Computed values

| Compound | Symmetry | System | Method | Remark | Result |
|---|---|---|---|---|---|
| Ge(100)-(2×1), with one OH and one H on each dimer, and every OH on the same side of the row | - | etch step (*Ge)2(*GeH)Ge(OH) + HF(g) + H2O(g) → (*Ge)(*GeH)GeF(OH) + *GeH + H2O(g) (HF breaking the Ge-Ge back bond, with H2O as the proton's relay), at the Ge that starts bonded to O at 1.80, Ge at 2.44, Ge at 2.45 and Ge at 2.52 Å, whose 2.44 Å bond breaks, 1.28 nm² cell | HSE06-D3(BJ)//r2SCAN+rVV10 | its k-points omit Γ, so the gap may be too wide | bottom of the slab's unoccupied states relative to vacuum at the end of the step, with any evolved gas removed -3.88 eV |
| hexagonal GaN | - | manganese–beryllium defect pair (Mn(Ga)–Be(i)), ground-state structure at each charge state q | r2SCAN | the pair may not be bound; one charge would lose its carrier to a band; not checked against measurements | (3+/2+) triple donor level above the valence band -0.01 eV; linear pressure coefficient of ε(+3/+2) − E_VBM 1 meV/GPa; pressure derivative of the (+3/+2) level depth below the conduction-band minimum 35 meV/GPa |
| W_Ta defect at a depth of 3.3 Å in N-terminated ε-TaN(10-11) | - | - | rev-vdW-DF2 | this method missed its lab check on pure metals | W_Ta defect formation energy with chemical potentials from solid W and solid Ta 1.43 eV |
| Hf(HCl)(NH2)Cp2Cl adsorbed on Hf/N-terminated HfN(100) | - | - | rev-vdW-DF2 | this method missed its lab check; an adsorbate's ring lies on the surface, and has nearly left its metal; some starts fell apart, so it may be short-lived | formation energy referenced to solid Hf and gas-phase CH4, HCl, NH3 and H2 4.66 eV |
| α-cristobalite SiO2(101) with a single-silanol density of 4.9 nm⁻² | - | reaction O-AlMeCl* + H2O → O-AlMe(OH)* + HCl (co-reactant's ligand exchange; following O-H* + AlMe2Cl → O-AlMeCl* + CH4; the grafted Al is bonded to one O and one OH of the surface), cell area 1.63 nm² | r2SCAN+rVV10 | - | ZPE contribution to Ea (from the adsorbed state) -0.03 eV; change in zero-point energy from the separated reactants to the transition state 0.08 eV; zero-point energy correction to the reaction energy (separated reactants to separated products) -0.06 eV |
| adsorbate-free Mo(110) | - | C atom (bonded to H and 2 C, and to Mo of the surface; one of 2 alike) of intact adsorbed MgCp2, surface coverage 0.89 nm⁻² | RPBE ΔSCF on r2SCAN+rVV10 geometries | its lab check passed, but had no case like this; partly dissociated, with a bond stretched by over 18% | C 1s BE (vs. EF, one-point calibration to experiment) 284.07 eV |
| α-quartz GeO2 | - | silicon–yttrium defect pair (Si(Ge)–Y(Ge)), charge -1, atom: Si with 4 O at 1.58 to 1.65 Å, part of the defect | PBEsol ΔSCF on r2SCAN geometries | such values missed their lab check; the frozen core may make Si's shifts 10 to 20% too large | Si 2p binding energy minus that of silicon substituting for germanium in charge state 0 -1.16 eV |
| H_i in a-In-Hf-Zn-O (In:Hf:Zn = 3:1:2) | - | model 3 (145 atoms/cell) | HSE06 | a learned potential made the glass; the activation energy is too high, to judge by measurements on In-Ga-Zn oxides | long-range migration enthalpy Em from the ground-state site, q = +1 1.27 eV |
| ZrO2:Al (12.5 cat%) in the monoclinic P21/c phase with compensating V_O on 3.12% of sites | - | epitaxially strained to the (001) plane of the polar phase at 0% biaxial strain, in its own lowest-energy orientation, single Zr28Al4O62 SQS | r2SCAN+rVV10 | not checked against measurements | smallest pseudocubic lattice constant 5.027 Å; bpc (apc ≤ bpc ≤ cpc) 5.242 Å; long-axis lattice parameter of the pseudocubic cell 5.243 Å |
| zinc blende Si0.5Ge0.5 | - | palladium dopant on a silicon site, an ordered alloy, charge -1, spin 1/2, about C1 symmetry, nucleus: Ge with 3 Si at 2.38 to 2.41 Å and 1 Pd at 2.42 Å, 2.42 Å from the atom with the most spin | DD-PBE0 on HSE06 geometries | not the lowest state that a search found; the ground state is unsure; sensitive to the k-mesh; rough, as it's sensitive to the k-mesh; the isotropic part lacks core polarization | isotropic component of the germanium-73 hyperfine tensor -86.6 MHz; ⁷³Ge anisotropic hf coupling A_aniso (A∥ = A_iso + 2A_aniso) -8.72 MHz |
| amorphous In-Zn oxide (In:Zn = 5:1) | - | O atom (of a hydroxyl; neighbours In at 2.14 Å (which has 5 O), In at 2.22 Å (6 O), In at 2.33 Å (5 O); H at 1.001 Å; 1.0 Å from the defect) at interstitial H (charge +1; as a hydroxyl; nearest metals In at 2.5 Å, In at 2.6 Å, In at 2.7 Å, In at 2.9 Å and In at 3.0 Å), 1 eV broadening, energy scale calibrated to ZnO's measured peak | r2SCAN with half a core hole | such values missed their lab check; a learned potential made the glass | leading-edge position of the O K-edge XAS at σ_abs = 0.25 Mb 533.42 eV; absorption-weighted mean photon energy ⟨E⟩ at the O K edge from 528 to 548 eV 539.96 eV; 1st peak energy in O K-XANES (of 2 peaks) 535.0 eV; O K-edge absorption peak energy (2nd of 2 peaks) 540.6 eV |
| a 4-atom Nb cluster on bare MgO(100) | - | lowest form found, unreacted with the surface | rev-vdW-DF2 | the same calculation in r2SCAN+rVV10 missed its lab check; the program warned about an electronic state | average binding energy per atom of the supported cluster, free-atom reference (positive = bound) 4.70 eV |
| SnF4(001) slab | - | reaction Sn(CH3COO)3* + F* → Sn vacancy + SnF(CH3COO)3(g) at a top Sn atom (originally bonded to 6 F), 1.65 nm² supercell | ωB97M-V//r2SCAN+rVV10 | not checked against measurements | desorption energy (E_des) of the etch product 3.90 eV |
| clean (110) facet of rutile SnO2 | - | band of the antisymmetric Sn-O stretch of O bonded to Hf and three Sn (the higher in wavenumber of 2 such; one mode per cell) at the reacting site after the step HfCl4 → HfCl3* + Cl*, 1.3 nm² surface cell | PBEsol | not checked against measurements; the product may have lower forms; less sure, as it couples to atoms that were held; rough, from few k-points | sum of the two in-plane components of the infrared intensity per cell 660 km/mol |
| Mg_6/GaAs(110) (clean surface) | - | most stable isomer lying flat on the surface | r2SCAN+rVV10 | the flat form isn't level | shortest Mg-Mg distance in the cluster 2.97 Å; closest contact with a surface As atom 2.54 Å; sum of the Bader charges of the cluster atoms 7.22 e; net Hirshfeld spin moment of the cluster 0.0 μB; cluster–support adhesion energy, E_adh (gas-phase cluster fixed in the adsorbed geometry as reference, positive for binding) 9.16 eV |
| interstitial C near the interface of nitrided SiO2 on the polar faces of 4H-SiC | - | 1.8 Å into the amorphous SiO2 from interface 1, the Si face, (0001), of 4H-SiC against nitrided SiO2, bonded to 1 C + 1 H at charge +2, bonded to 1 C + 2 Si at charge -2 | r2SCAN | one site in one model; the defect moves or rebonds away from this site; the same calculation in HSE06 missed its lab check | effective correlation energy U_eff at charge state 0 2.83 eV |
| TaC | Fm-3m | Be migration by the vacancy mechanism, on C's site, paired with a vacancy of C, rich limits set by the pure elements or spontaneous vacancies, ignoring other compounds | optB86b-vdW on r2SCAN geometries | the same calculation in r2SCAN missed its lab check; diffusion in real samples may be far faster | diffusion activation energy at the equilibrium vacancy concentration under Ta-rich conditions 2.66 eV; diffusion activation energy at the equilibrium vacancy concentration under C-rich conditions 3.25 eV |
| amorphous InGaZnO_x (In/Ga/Zn molar ratio 2/1/2) | - | O atom (bonded to 3 In and 1 Zn at 2.03 to 2.41 Å), pristine structure from quench run 6 | r2SCAN with semicore states | such values missed their lab check; a learned potential made the glass | ¹⁷O QCC (C_Q) 2.16 MHz |
| bare (0001) face of beta-Si3N4 | - | C atom (bonded to 2 H, O and C; C-O 1.45 Å, C-C 1.51 Å; one of 2 alike) of intact adsorbed Si(OEt)4, surface coverage 0.67 nm⁻² | PBEsol ΔSCF on r2SCAN+rVV10 geometries | not checked against measurements; the surface is metastable, as it has a lower form; partly dissociated, with a bond stretched by over 18% | ΔBE C 1s vs. C bonded to 2 H, O and C in Si(OEt)4(g) 0.05 eV |
| amorphous-Al2O3/β-Ga2O3(-201) stack | - | O atom (bonded to 1 Al at 1.78 Å and 2 Ga at 1.85 to 2.02 Å; 1.9 Å from the defect's centre; 0.7 Å into the amorphous Al2O3 from the interface) at an O vacancy (charge +2; 0.8 Å into the β-Ga2O3 from the interface) in a stack | HSE06 ΔSCF | atoms' shifts narrowly missed their lab check; one small model of the interface; the glass has partly ordered; includes a wider rearrangement of the stack; includes this model's interface dipole | EB shift of O 1s referenced to the mean line in β-Ga2O3 without the defect 1.35 eV |
| Ti3SiC2 | No. 194 | zinc diffusing by the vacancy mechanism, substitutional on the Si site, paired with V_Si | PBEsol on r2SCAN geometries | not checked against measurements | solute–vacancy binding energy (positive = attractive) -0.01 eV |
| non-crystalline In-Zn oxide of metal composition In:Zn = 2:1 | - | O atom (bonded to 4 Zn; 3.08 Å from the defect) at interstitial H (charge -1; as a hydroxyl; nearest metals Zn at 2.4 Å, Zn at 2.7 Å, Zn at 2.7 Å, In at 2.8 Å and In at 2.9 Å) | r2SCAN | not checked against measurements; a learned potential made the glass; it may ionize in a larger cell; metals trap two of the electrons, and in HSE06 such forms are almost never as stable as charge +1; includes a lasting rearrangement of the glass; without the cell's charged background, about 0.2 eV higher per unit of positive charge; with the core hole its sign may differ | initial-state O 1s core-level binding energy shift relative to the O average in the defect-free film 0.04 eV; initial-state O 1s core-level shift (CLS) from the same atom's binding energy in the pristine structure 0.08 eV |
| bare Pt(111) | - | C atom (bonded to 3 H and Si; one of 2 alike) of intact adsorbed SiMe2(NMe2)2, coverage 0.94 per nm² | r2SCAN ΔSCF on r2SCAN+rVV10 geometries | not checked against measurements | vacuum-referenced C 1s binding-energy shift (work function of the adsorbate-free surface added) vs. gas-phase SiMe2(NMe2)2 (C bonded to 3 H and Si) 0.40 eV; initial-state part of the C 1s shift (relative to C bonded to 3 H and Si in gaseous SiMe2(NMe2)2, after adding the adsorbate-free surface's work function) 2.41 eV; final-state (screening) part of the C 1s shift (relative to C bonded to 3 H and Si in gaseous SiMe2(NMe2)2, after adding the adsorbate-free surface's work function) -2.01 eV |
| HCO adsorbed on Ru(0001) precovered with 11.8 O per nm² | - | 1.02 nm² cell | rev-vdW-DF2 | - | closest C(ads)–Ru(surf) contact 2.16 Å; closest O(ads)–Ru(surf) contact 2.08 Å; C–H bond length in the adsorbate 1.11 Å; C–O bond length in the adsorbate 1.27 Å |
| non-crystalline Ga-Zn oxide of metal composition Ga:Zn = 1:5 | - | Zn atom (bonded to 4 O; 4.00 Å from the defect) at interstitial H (charge -1; as a hydroxyl; nearest metals Zn at 2.2 Å, Zn at 2.3 Å, Zn at 2.3 Å, Zn at 2.4 Å and Zn at 2.5 Å) | HSE06 on r2SCAN geometries | such values missed their lab check; a learned potential made the glass; it may ionize in a larger cell; metals trap two of the electrons, and in HSE06 such forms are almost never as stable as charge +1 | ⁶⁷Zn NQCC (C_Q) -25.6 MHz |
| O vacancy near the Al2O3/As-terminated In0.5Ga0.5As(001) interface | - | 1.3 Å into the amorphous Al2O3 from interface 2, the lower As-terminated (001) face of In0.5Ga0.5As against Al2O3, at a site bonded to 3 Al, Fermi level at the VBM of In0.5Ga0.5As, against O2 molecules | HISS | one site in one model; includes a wider rearrangement of the stack; not converged with the cell's size; not checked against measurements | E_form(q = 0) 5.91 eV |
| metal–ferroelectric–metal stack (P4mm PbZr0.5Ti0.5O3 (001) film, VN (001) electrodes, short-circuited) | - | 17 cation planes thick, ending in (Zr,Ti)O2, ordered alloy, rock-salt VN strained to fit the film, abrupt single-domain model | r2SCAN+rVV10 | not checked against measurements; carriers spilled into the film in r2SCAN+rVV10, so barriers and fields reflect a pinned band edge, not the interface | zero-field out-of-plane polarisation of the structure at the centre of the film 79.1 μC/cm² |
| C-type Sc2O3 | - | sodium dopant on a scandium site, substitutional 8a site bonded to 6 O, mean bond length at the site 2.12 Å, atoms exchanged with the pure elemental phases | HSE06 | a hybrid suits this metal reservoir poorly; not checked against measurements | midgap formation energy 6.41 eV; defect charge state q (EF at midgap) -2 e; defect formation energy of the +2 charge state for EF at the valence band edge 8.51 eV; defect formation energy of the +1 charge state for EF at the valence band edge 9.10 eV; defect formation energy of the 0 charge state for EF at the valence band edge 9.71 eV; defect formation energy of the -2 charge state for EF at the valence band edge 12.12 eV |
| amorphous InGaZnO_x (In/Ga/Zn molar ratio 3/1/1) | - | O atom (bonded to 4 In; 3.66 Å from the defect) at interstitial H (charge +1; as a hydroxyl; nearest metals In at 2.6 Å, Ga at 2.7 Å, In at 2.7 Å, In at 2.8 Å and In at 2.8 Å) | r2SCAN | not checked against measurements; a learned potential made the glass; without the cell's charged background, about 0.2 eV higher per unit of positive charge; with the core hole its sign may differ | initial-state O 1s core-level binding energy shift relative to the O average in the defect-free film 0.40 eV; initial-state O 1s core-level shift (CLS) from the same atom's binding energy in the pristine structure 0.11 eV |
| V_O near the interface of SiO2 on Si0.75Ge0.25(110), Si0.75Ge0.25 lattice-matched in plane to Si | - | site in the amorphous SiO2 film, 2.6 Å off interface 2, CN = 2 (Si) | HSE06 | one site in one model; shallow levels aren't counted | stable charge state for EF from EV to EC in Si0.75Ge0.25 0.00 e |
| the reaction CH3O* → CH3* + O* on Al/Cu-terminated η2-CuAl(001) (axes b < c < a) | - | - | optB88-vdW//rev-vdW-DF2 | not checked against measurements | ΔE of reaction with adsorbates at infinite separation -1.02 eV |
| gas-phase dissociative electron attachment e⁻ + ScCp2H → ScCp2⁻ + H | - | - | r2SCAN-D4//ωB97X-D3(BJ) | not checked against measurements; a ground state's spin is unsure | 0 K thermochemical limit for the reaction 2.59 eV |